GaSb (F-43m) at 6.25% Mg occupancy of the Ga site (1.1×10²¹ Mg atoms per cm³) (periodic doping, neutral charge state, lattice vectors held at pristine r2SCAN+rVV10 values, SOC off) was studied in LAK on r²SCAN geometries (remark: the same calculation in HSE06 missed its lab check), where its absorption-edge blueshift equals 0.728 eV, its optical effective mass of the valence-band holes equals 0.376 m₀ and its unscreened Drude plasma energy equals 2.01 eV.

Within LAK on r²SCAN geometries, I-doped SnO$_{2}$ (P42/mnm, 3.12% of O sites substituted, 1.7×10²¹ cm⁻³) (periodic charge-neutral dopants, lattice of the undoped crystal from r2SCAN, site point group m, no spin-orbit coupling) (remark: the same calculation in HSE06 missed its lab check; the host is distorted throughout the cell; another form is close in energy, and other methods may prefer it) is found to have an optical band gap widening of the undoped host with the same number of electrons in the rigid-band model of 1.776 eV, an electron effective mass from the plasma frequency (undoped host, rigid bands, same n) of 0.454 m₀ and a bare plasma frequency ω$_{p}$ of the pristine host under rigid-band n-type doping to the same carrier density of 2.29 eV.

aluminum-doped ZnTe (F-43m) with a dopant concentration of 5.6×10²⁰ atoms/cm³ (3.12% of the zinc replaced) (periodic doping, neutral charge state, lattice vectors held at pristine r2SCAN+rVV10 values, SOC off) was studied in TASK on r²SCAN geometries (remark: the same calculation in HSE06 missed its lab check), where its optical band gap widening of the undoped host with the same number of electrons in the rigid-band model equals 0.527 eV, its electron effective mass from the plasma frequency (undoped host, rigid bands, same n) equals 0.271 m₀ and its bare plasma frequency ω$_{p}$ of the pristine host under rigid-band n-type doping to the same carrier density equals 1.68 eV.

R3m-phase InGaZnO$_{4}$ doped on the In site at Re/(Re + In) = 11.1 at.% (1.4×10²¹ Re atoms/cm³) (crystal with separate Ga and Zn layers, neutral dopants in a periodic supercell, undoped r2SCAN lattice parameters, without SOC) was studied in HSE06 on r²SCAN geometries (remark: this method missed its lab check), where its optical band gap widening of the undoped host with the same number of electrons in the rigid-band model equals 1.341 eV, its electron effective mass from the plasma frequency (undoped host, rigid bands, same n) equals 0.455 m₀ and its bare plasma frequency ω$_{p}$ of the pristine host under rigid-band n-type doping to the same carrier density equals 2.03 eV.

Within HSE06 on r²SCAN geometries, ZnTe (F-43m) at 6.25% Al occupancy of the Zn site (1.1×10²¹ Al atoms per cm³) (periodic doping, neutral charge state, lattice vectors held at pristine r2SCAN+rVV10 values, SOC off) (remark: this method missed its lab check; the sampled k-points may miss some valleys) is found to have a shift of the absorption edge to higher energy in the dopant-free host with the same number of extra electrons in jellium of 0.785 eV, an electron optical mass in the jellium-doped pure host at equal carrier density of 0.275 m₀ and a bare plasma frequency ω$_{p}$ of the dopant-free host with equally many electrons in jellium of 2.36 eV.

Within LAK on r²SCAN geometries, tin-doped GaSb (F-43m) with a dopant concentration of 5.5×10²⁰ atoms/cm³ (3.12% of the antimony replaced) (periodic doping, neutral charge state, lattice vectors held at pristine r2SCAN+rVV10 values, SOC off) (remark: the same calculation in HSE06 missed its lab check) is found to have an absorption-edge blueshift of 0.430 eV, an optical effective mass of the valence-band holes of 0.323 m₀ and an unscreened Drude plasma energy of 1.53 eV.

calcium-doped GaAs (F-43m) with a dopant concentration of 3.4×10²⁰ atoms/cm³ (1.56% of the gallium replaced) (periodic dopants in charge state q = 0, undoped lattice parameters from r2SCAN, w/o SOC) was studied in LAK on r²SCAN geometries (remark: the same calculation in HSE06 missed its lab check), where its absorption-edge blueshift equals 0.215 eV.

Within TASK on r²SCAN geometries, sodium-doped CdTe (F-43m) with a dopant concentration of 2.3×10²⁰ atoms/cm³ (1.56% of the cadmium replaced) (periodic doping, neutral charge state, lattice vectors held at pristine r2SCAN+rVV10 values, SOC off) (remark: the same calculation in HSE06 missed its lab check) is found to have an absorption-edge blueshift of 0.173 eV, an optical effective mass of the valence-band holes of 0.645 m₀ and an unscreened Drude plasma energy of 0.695 eV.

ZnO (hexagonal, P63mc) with 6.25% Tl occupancy on the Zn site (2.6×10²¹ cm⁻³) (periodic dopants in charge state q = 0, undoped lattice parameters from r2SCAN, w/o SOC) was studied in r²SCAN (remark: the same calculation in HSE06 missed its lab check), where its optical band gap widening of the undoped host with the same number of electrons in the rigid-band model equals 1.998 eV, its electron effective mass from the plasma frequency (undoped host, rigid bands, same n) equals 0.584 m₀ and its bare plasma frequency ω$_{p}$ of the pristine host under rigid-band n-type doping to the same carrier density equals 2.50 eV.

ZnTe (F-43m) at 6.25% P occupancy of the Te site (1.1×10²¹ P atoms per cm³) (periodic doping, neutral charge state, lattice vectors held at pristine r2SCAN+rVV10 values, SOC off) was studied in TASK on r²SCAN geometries (remark: the same calculation in HSE06 missed its lab check), where its band-filling shift of the absorption edge for as many holes in the rigid bands of the dopant-free host equals 0.452 eV, its optical mass m$_{opt}$ of the pristine host in the rigid-band approximation (RBA) at equivalent hole doping equals 0.537 m₀ and its unscreened ħω_p (undoped host, rigid bands, same hole concentration) equals 1.69 eV.